Computed values

amorphous InGaZnO4 quenched at 270 K/ps, H atom (neighbours Ga at 1.76 Å (which has 5 O), In at 2.02 Å (5 O); nearest O at 2.46 and 2.56 Å) at an O vacancy holding one H (charge -1; as H on metal; the missing O was bonded to 2 In and 1 Ga; nearest metals Zn at 1.5 Å, In at 1.9 Å, Zn at 2.1 Å, Zn at 2.6 Å and Ga at 3.0 Å) by LAK on r2SCAN geometries (remark: such values missed their lab check, which had only other elements; a learned potential made the glass; metals trap two of the electrons, and in HSE06 such forms are almost never as stable as charge +1; includes a lasting rearrangement of the glass) -> quadrupole coupling C_Q of ²H 0.062 MHz, field-gradient asymmetry η 0.03